r2SCAN-L predicts that orthorhombic HfNb3C4 (space group Cmmm, no. 65) has an average volume per atom of 12 Å3/atom.

SevenNet-l3i5 (machine-learned potential) predicts that orthorhombic ScZrNi2 (space group Amm2, no. 38) has an average volume per atom of 17 Å3/atom.